According to r2SCAN, Te at the Σ5 symmetric tilt grain boundary on the (210) plane with [001] tilt axis in fcc Cu (one impurity atom per 0.86 nm²) (remark: this method missed its lab check) has a lowest segregation energy, referenced to a substitutional site in bulk Cu (negative values favour segregation) of -1.08 eV.